formula  symmetry  case  method  remark  result
ordered Hf$_{0.5}$Ti$_{0.5}$B  Pmc2$_{1}$, No. 26  -  PBE  -  average volume per atom 12 Å^3/atom
ordered HfCo$_{2}$Si$_{0.5}$Ge$_{0.5}$  P4/mmm, No. 123  1 + 1 superlattice  r2SCAN  -  density of states N(E) averaged over approximately E$_{F}$ ± 0.4 eV 0.678 states/eV per atom
PbGeSe2Te  -  sheet  rVV10  doubtful  vacuum work function 5.8 eV
IrNi  Pmmn, No. 59  2 + 2 superlattice  PBE  -  ΔE$_{f}$ 0.0 eV per atom